ThCr2Si2-type BaRh2As2, (101) facet, 3.8 Å thick layer
functional: WC
density of states within about 0.2 eV of the Fermi energy: 1.140 states/eV per atom

triclinic Au5Ag4Zn4 (space group P-1), neutral missing gold atom (v_Au) (next to 8 Au and 4 Zn), 26-atom cell, chemical potentials of the pure elements
functional: SOGGA11
remark: doubtful: it includes the strain energy of another functional's geometry
E_form: 0.3 eV